Computed values

B1 hafnium nitride (001) surface, 13.5 Å thin film by PBEsol+SOC (remark: doubtful) -> workfunction 2.36 eV [measured: HfN (Fm-3m): work function = 3.7 eV]